Compound, Space group, Case, Functional, Remark, Result, experimental value
In₆PAs₂Sb₃, "Cm, No. 8", +0.5% biaxial strain in the (100) plane, r2SCAN, -, electronic density of states near the Fermi level (within about 0.4 eV) 0.401 states/eV per atom; strain energy 0.352 meV atom⁻¹; average in-plane stress (tensile positive) 0.501 GPa, -
Na₉Ga₄, "Cmcm, No. 63", -, optB86b-vdW, -, electronic density of states near the Fermi level (within about 0.4 eV) 0.411 states/eV per atom, -
Ta2CrC3, C2/m, on the lattice of Ta2WC3, PBE, -, electronic density of states near the Fermi level (within about 0.4 eV) 0.293 states/eV per atom; DOS spin polarization near EF -5.61 %; max. atomic spin moment ms 2.504 μB, -
Ir3Ge7-type Mo₃Sb₇, -, -, TPSS, -, electronic density of states near the Fermi level (within about 0.4 eV) 0.834 states/eV per atom, -
ZrCo₆Ge₆, "P6/mmm, No. 191", -0.8% biaxial strain in the (11-20) plane, r2SCAN, -, electronic density of states near the Fermi level (within about 0.4 eV) 0.547 states/eV per atom, -
MnS2, Pnma, -, PBE, -, electronic density of states near the Fermi level (within about 0.4 eV) 0.367 states/eV per atom; max. atomic spin moment ms 2.561 μB, "MnS2 (Pa-3): ordered moment = 5 μB (for Mn, 4.2 K)"
Zr₂WTiO₈, "Pm, No. 6", -, PBEsol, doubtful, electronic density of states near the Fermi level (within about 0.4 eV) 0.427 states/eV per atom; max. atomic spin moment ms 0.001 μB; DOS spin polarization near EF 40.90 %, -
HfZrTa₂O₈, "Pm, No. 6", -, PBEsol, -, electronic density of states near the Fermi level (within about 0.4 eV) 0.390 states/eV per atom, -
ordered Zr₀.₂₅Ti₀.₇₅S₂, "C222, No. 21", -, PBE, -, electronic density of states near the Fermi level (within about 0.4 eV) 0.209 states/eV per atom, -
CoNiSi₄, "R3̄m, No. 166", -1.6% biaxial strain in the (11-20) plane, PBE, -, electronic density of states near the Fermi level (within about 0.4 eV) 0.212 states/eV per atom; strain energy 6.906 meV atom⁻¹; average in-plane stress (tensile positive) -5.430 GPa, -
Ba₃ZrTi₂Se₉, "P4mm, No. 99", -1.2% biaxial strain in the (100) plane, PBEsol, -, electronic density of states near the Fermi level (within about 0.4 eV) 0.276 states/eV per atom; strain energy 1.834 meV atom⁻¹; average in-plane stress (tensile positive) -1.127 GPa, -
thiospinel CoNi₂S₄, -, +2% biaxial strain in the (100) plane, r2SCAN, -, electronic density of states near the Fermi level (within about 0.4 eV) 0.516 states/eV per atom; strain energy 7.743 meV atom⁻¹; average in-plane stress (tensile positive) 4.303 GPa, -
CoNi₄Si₁₀, "I4/m, No. 87", at 5 GPa, PBEsol, -, electronic density of states near the Fermi level (within about 0.4 eV) 0.218 states/eV per atom, -
Hf₃ZrSe₃STe₄, "Cm, No. 8", -, LDA, -, electronic density of states near the Fermi level (within about 0.4 eV) 0.235 states/eV per atom, -
Mo₃NbSe₈, "Pmm2, No. 25", -, LDA, doubtful, electronic density of states near the Fermi level (within about 0.4 eV) 0.280 states/eV per atom, -
TaWSe₄, "P3̄m1, No. 164", -, SCAN, -, electronic density of states near the Fermi level (within about 0.4 eV) 0.334 states/eV per atom, -
Ta2N2PF, Pc, -, PBEsol, -, electronic density of states near the Fermi level (within about 0.4 eV) 0.290 states/eV per atom, -
La2ScIn9, P-3m1, +1% biaxial strain in the (0001) plane, WC, -, electronic density of states near the Fermi level (within about 0.4 eV) 0.487 states/eV per atom, -
Lu₂ScCd₉, "P3̄m1, No. 164", on the lattice of Lu2ScIn9, PBE, -, electronic density of states near the Fermi level (within about 0.4 eV) 0.745 states/eV per atom, -
Ta₂TiIrO₈, "Imm2, No. 44", -, revTPSS, -, electronic density of states near the Fermi level (within about 0.4 eV) 0.197 states/eV per atom, -
BaFe₂S₃, "Cmcm, No. 63", -, PW91, -, electronic density of states near the Fermi level (within about 0.4 eV) 0.588 states/eV per atom, -
HfNbTi₂O₈, "Pmmm, No. 47", +2% biaxial strain in the (001) plane, LDA, -, electronic density of states near the Fermi level (within about 0.4 eV) 0.455 states/eV per atom, -
NbWMo2Se8, P3m1, -1% biaxial strain in the (0001) plane, PBE+D3(BJ), -, electronic density of states near the Fermi level (within about 0.4 eV) 0.227 states/eV per atom; strain energy 2.931 meV atom⁻¹; average in-plane stress (tensile positive) -2.239 GPa, -
δ3-MoN, -, +3.6% uniaxial strain along [0001], r2SCAN, -, electronic density of states near the Fermi level (within about 0.4 eV) 0.423 states/eV per atom, -
VCo₂NiSi₂, "P2₁/m, No. 11", -, PBEsol, -, electronic density of states near the Fermi level (within about 0.4 eV) 0.872 states/eV per atom, -
TaSn2ReS8, P2/m, -, r2SCAN, -, electronic density of states near the Fermi level (within about 0.4 eV) 0.484 states/eV per atom, -
TaNb3O8, Cmmm, -0.5% uniaxial strain along [001], PBE, -, electronic density of states near the Fermi level (within about 0.4 eV) 0.442 states/eV per atom, -
Ca₂CdSnH₈, "P4mm, No. 99", -, optB88-vdW, -, electronic density of states near the Fermi level (within about 0.4 eV) 0.049 states/eV per atom, -
HfW₂MoO₈, "P2/m, No. 10", -, PBEsol, -, electronic density of states near the Fermi level (within about 0.4 eV) 0.387 states/eV per atom; arithmetic mean of the Voigt and Reuss shear moduli 108.6 GPa; VRH-averaged elastic modulus E 285.6 GPa, -
PbSi₅Ge₆, "P3m1, No. 156", +2% uniaxial strain along [0001], RPBE, -, electronic density of states near the Fermi level (within about 0.4 eV) 0.137 states/eV per atom; strain energy 2.686 meV atom⁻¹; uniaxial normal stress (compression negative) 1.900 GPa, -
Na₉Sn₄, "Cmcm, No. 63", +2% biaxial strain in the (001) plane, PBEsol, -, electronic density of states near the Fermi level (within about 0.4 eV) 0.291 states/eV per atom; strain energy 3.669 meV atom⁻¹; average in-plane stress (tensile positive) 1.016 GPa, -
Sn₂GePb₅, "P3m1, No. 156", +0.75% uniaxial strain along [0001], PBEsol, -, electronic density of states near the Fermi level (within about 0.4 eV) 0.315 states/eV per atom; strain energy 0.333 meV atom⁻¹; uniaxial normal stress (compression negative) 0.222 GPa, -